Simulation summary

bare (100) face of TiN, reaction C2H5S* + H2 → EtSH + H* at a full inhibitor layer of ethanethiol (bound by EtSH → C2H5S* + ½ H2; 5.0 per nm²), simulation cell cross-section 1.78 nm²
functional: rev-vdW-DF2//r²SCAN+rVV10
remark: r2SCAN+rVV10 missed its lab check on layers' densities and losses; from a constrained structure, not a true saddle
activation barrier from the adsorbed state: 0.87 eV
apparent barrier (transition state vs. separated reactants): 0.86 eV

amorphous HfO2 with 6.7 OH per nm², reaction Ge2H6 → GeH3* + GeH3*, 1.19 nm² cell
functional: r²SCAN+rVV10
remark: this method missed its lab check on barriers; a lower path may exist; one patch of a glass that a learned potential made
activation barrier from the adsorbed state: 1.10 eV
apparent barrier (transition state vs. separated reactants): 0.47 eV